Simulation summary

monoclinic Ga2O3, Ca_Ga–Zn_Ga complex, charge -1, spin 1/2, on the Ga site with 4 O at a mean 1.84 Å and the Ga site with 6 O at a mean 2.00 Å, about C1 symmetry, nucleus: O with 3 Ga at 1.87 to 2.00 Å, 2.5 Å from the atom with the most spin | HSE06 | ¹⁷O principal hyperfine coupling constant (smallest in magnitude): -11.9 MHz | intermediate-magnitude principal value of the ¹⁷O hyperfine tensor: -12.0 MHz | principal component of A(¹⁷O) with the largest absolute value: -78.2 MHz | core-polarisation term of the isotropic ¹⁷O HFCC: 18.7 MHz